DFT results

Calculations on BeAlSiO4(OH) in P21/c with AM05 yield a bulk modulus of 146 GPa. Experimentally, it has a bulk modulus of 159 GPa (euclase, single crystal, isothermal, pressure derivative assumed 4, static compression).

With HSE06, we obtain for filled skutterudite PrRu4P12 a bulk modulus of 186 GPa. In the lab, PrRu4P12 (Im-3) shows a bulk modulus of 207 GPa (filled skutterudite).